Simulation summary

| Formula | Space group | Method | Remark | C44 [GPa] | Isotropic Poisson ratio (VRH) | Speed of sound (longitudinal, polycrystalline) [km s⁻¹] | Polycrystalline transverse sound velocity [km s⁻¹] | Debye temperature (elastic) [K] |
|---|---|---|---|---|---|---|---|---|
| TaMoO4 | P-421m | CHGNet 0.3.0 (machine-learned potential) | doubtful: it relaxed to a cell whose proportions differ from the given one's by over 8% | 43.68 | 0.369 | 5.659 | 2.579 | 373.4 |